r2SCAN-D4//ωB97X-D3(BJ) run on dissociative attachment of a free electron to AlOCl2 (gas phase, products AlCl2⁻ and O) (remark: not checked against measurements) finished: 0 K thermochemical limit for the reaction = 2.50 eV